Calculated properties

Task: estimate the r²SCAN with HSE06 band edges result for interstitial H in Ag2Al2SeS3 (space group C2).
Answer: ZPL of the conduction-band-to-defect transition (initial charge state 0) 1.48 eV, E_rel (e⁻ capture at q = 0) 1.11 eV, average phonon energy ⟨ħω⟩ for electron trapping at a defect of charge 0 29 meV, S (Huang–Rhys, lower bound) for e⁻ capture at q = 0 38.7 and classical barrier for nonradiative electron capture in the 0 charge state 0.03 eV

Task: estimate the r²SCAN with HSE06 band edges result for Si on P's site in BaP8 (space group P-1) (site 2i at 0.1 0.73 0.96).
Answer: ZPL of the conduction-band-to-defect transition (initial charge state 0) 0.95 eV, E_rel (e⁻ capture at q = 0) 0.24 eV, average phonon energy ⟨ħω⟩ for electron trapping at a defect of charge 0 28 meV, S (Huang–Rhys, lower bound) for e⁻ capture at q = 0 8.7, classical barrier for nonradiative electron capture in the 0 charge state 0.52 eV and peak emission energy Eem for electron capture at charge 0 (if radiative) 0.71 eV